First-principles data

| Crystal | Symmetry | System | Functional | Remark | Result |
|---|---|---|---|---|---|
| Mn3CuAl4 | Pmmm | - | DFT (PBEsol) | - | volume 12 Å³ per atom |
| CdAuCaGe₂ | I4̄m2 | same cell size and shape as BaAuCdGe₂ | r2SCAN meta-GGA | - | mean distance to the nearest neighbour 2.804 Å; mean distance from the Ca site to its 16 nearest neighbours 3.552 Å |
| Cr₂Nb₂TaN₅ | Imm2 | at 5 GPa | HISS | - | theoretical band gap 0.0 eV |
| Ac2O3 | P-3m1 | - | HSEsol | - | theoretical smallest direct gap 5.115 eV |
| KNaMnH6 | F-43m | - | MACE-MPA-0 (machine-learned potential) | - | volume 14 Å³ per atom |
| Sb₃InTe₆ | R3̄m | R3̄m site ordering, fraction of unlike pairs = 0% | N12 | doubtful: it includes the strain energy of another functional's geometry | energy relative to the R3m order 0.495 meV/atom |
| RhNaS₂ | P3̄m1 | - | r2SCAN+SOC | - | theoretical smallest direct gap 1.356 eV |
| Mo₁₅Ta | Pm3̄m | - | r2SCAN+SOC | - | density of states within about 0.4 eV of the Fermi level 0.560 states/eV per atom |
| NiCoAs | F4̄3m | - | DFT (PBEsol) | - | density of states within about 0.2 eV of the Fermi level 0.783 states/eV per atom; mean Fermi velocity 3.156 10⁵ m/s; energy relative to the P-62m structure 10.64 meV/atom |
| ordered Mg₀.₂₅Zn₀.₇₅S₀.₂₅Te₀.₇₅ | Amm2 | - | r2SCAN meta-GGA | - | energy of formation -0.7 eV per atom |
| ordered Ba₀.₂₅Sr₀.₇₅HfO₃ | Amm2 | - | r2SCAN meta-GGA | - | density 7.853 g/cm³; mean distance to the nearest neighbour 2.189 Å; lattice constant a 8.183 Å; lattice constant b 8.172 Å; lattice constant c 8.260 Å; mean distance from the Hf site to its 6 nearest neighbours 2.074 Å |
| MnTiO₄ | P2₁/c | (001) in-plane biaxial strain of -1% | SevenNet-0 (machine-learned potential) | - | energy relative to the unstrained cell 1.773 meV/atom; mean in-plane stress, positive in tension -2.847 GPa |
| Al₂Cr | Pnma | FM spin arrangement | r2SCAN meta-GGA | - | net moment 0.6 μB per atom |
| Ir₄CoY | Cmmm | at 10 GPa | SCAN | - | density of states within about 0.2 eV of the Fermi level 1.171 states/eV per atom |
| ZrCdSi₂O₇ | C2 | - | DFT (PBEsol) | - | onset of strong absorption (10 per μm) 4.886 eV; reflectance at 589 nm 10.25 %; refractive index at 589 nm 1.942; extinction coefficient at 589 nm 0.000; refractive index at 193 nm 1.942; extinction coefficient at 193 nm 0.656 |
| AlAg₂Ti | Fm3̄m | - | EAM (force field) | - | lowest optical phonon at the zone centre (negative if imaginary) 115.8 cm⁻¹ |